Calculated properties

According to PBEsol ΔSCF on r²SCAN geometries, a Hf atom (bonded to 6 O at 2.04 to 2.50 Å and 1 N at 2.22 Å; bonded to the added N; 3.0 Å into the amorphous HfO2 from the electrode's outer plane) at interstitial N (0.9 Å outside the electrode's outer plane) in a stack of Pt/a-HfO2/Pt junction with (111)-oriented electrodes (remark: atoms' shifts narrowly missed their lab check; one small model of the interface; the stack has a lower, rebuilt form; the oxide's binding energies are probably too high) has a difference of the Hf 4f binding energy from that of gaseous HfF4 (the solid's counted from the Fermi level, and the gas's from the vacuum level) of -9.53 eV. According to r²SCAN ΔSCF, a Hf atom (bonded to 5 O at 1.97 to 2.23 Å; bonded to the added O; 2.6 Å into the monoclinic HfO2(001) from the electrode's outer plane) at interstitial O (0.9 Å outside the electrode's outer plane) in a stack of (001)-oriented monoclinic HfO2 between two (111)-oriented TiN electrodes (remark: atoms' shifts narrowly missed their lab check; one small model of the interface; a final state screened by an electron from the metal, up to 1 eV under the poorly screened one; the oxide's binding energies are probably too high) has a difference of the Hf 4f binding energy from that of gaseous HfF4 (the solid's counted from the Fermi level, and the gas's from the vacuum level) of -9.33 eV.